{"formula": "elementary step CH3CH* + O* → CH3C* + OH* on Ir(100)", "xc": "optB88-vdW//rev-vdW-DF2", "remark": "the same calculation in rev-vdW-DF2 missed its lab check; a lower minimum lies just before the saddle", "activation barrier from the separately adsorbed reactants [eV]": 0.43}